Computed values

| Formula | Space group | Case | Theory | Remark | Surface energy γ [J/m2] |
|---|---|---|---|---|---|
| (010) BiWSc2O8 surface | Cmmm | 3.4 Å thick layer | r2SCAN+rVV10 | - | 1.19 |
| (100) AgAuBaGe2 surface | I-4m2 | 4.6 Å thick layer | PET-MAD-S 1.6 (machine-learned potential) | - | 0.76 |
| YAlSi | P-62m | (10-10) surface, 18.1 Å film | DFT-PBEsol | - | 1.38 |
| HfCu2 | P6/mmm | (10-11) surface, 20.1 Å film | MACE-MPA-0 (machine-learned potential) | - | 1.46 |
| (110) Al3Cu2Ru surface | P4/mmm | 12.8 Å thick layer | DFT-HSE06 | doubtful: it includes the strain energy of another functional's geometry | 1.61 |
| (001) AgPdSc surface | Cmcm | 10.7 Å thick layer | SevenNet-0 (machine-learned potential) | - | 1.11 |
| (10-10) Bi2NiAu surface | P-3m1 | 7.5 Å thick layer | r2SCAN+rVV10 | - | 0.72 |
| CsClF6 | R-3m | (11-20) surface, 11.4 Å film | DFT-PBEsol | - | 0.09 |
| NaO2Cl | C2/c | (010) surface, 12.9 Å film | DFT-r2SCAN | - | 0.25 |
| (100) Al2Rh2Ca surface | P4/nmm | 6.4 Å thick layer | DFT-r2SCAN | - | 1.51 |
| (100) ordered Mg0.5Zn0.5S surface | Pnma | 9.4 Å thick layer | DFT-HSE06 | - | 0.40 |
| (010) Cu2La2O5 surface | Pbam | 5.2 Å thick layer | DFT (LDA) | doubtful: it includes the strain energy of another functional's geometry | 0.88 |
| (110) Ga2Si2O7 surface | C2/m | 14.5 Å thick layer | DFT-PBEsol | - | 0.74 |
| (101) Al3Fe2Mn surface | P4/mmm | 5.4 Å thick layer | PET-OMat-S (machine-learned potential) | - | 2.05 |
| (11-20) NiSrGe2 surface | R-3m | 4.0 Å thick layer | r2SCAN+rVV10 | - | 1.09 |
| (001) ZnIrLa surface | Pnma | 12.3 Å thick layer | DFT-r2SCAN | - | 1.19 |
| (010) ScLa3O6 surface | Amm2 | 18.7 Å thick layer | HSE12s+SOC | doubtful: it includes the strain energy of another functional's geometry | 1.53 |
| (010) HfTl2Se3 surface | P21/m | 4.0 Å thick layer | DFT (LDA) | doubtful: it includes the strain energy of another functional's geometry | 0.41 |
| (001) Ti3Sc surface | Cmcm | 4.7 Å thick layer | DFT-PBEsol | - | 1.68 |
| (11-20) ordered Cd0.5Zn0.5S0.75Se0.25 surface | R3m | 8.0 Å thick layer | DFT-r2SCAN | - | 0.42 |
| (101) YLa4Ca surface | P4/mmm | 10.7 Å thick layer | r2SCAN+SOC | doubtful: it includes the strain energy of another functional's geometry | 0.81 |
| (110) Ba4P2O surface | Cmce | 9.7 Å thick layer | DFT-r2SCAN | - | 0.60 |
| HfTi2Zn3 | P4/mmm | (110) surface, 8.9 Å film | PET-OMat-S (machine-learned potential) | - | 1.66 |
| (100) Ti3C surface | Immm | 9.1 Å thick layer | HISS | doubtful: it includes the strain energy of another functional's geometry | 2.77 |